Computed values

Formula	System	Theory	Remark	(0/-1) charge transition level above the VBM of amorphous HfO2 [eV]
oxygen vacancy with incorporated hydrogen near the interface between amorphous HfO2 and the amorphous Al2O3 beneath it	in the amorphous HfO2, 0.9 Å away from interface 1	HSE	one site in one model; a metastable level; its depth differs with its charge; this method missed its lab check	4.11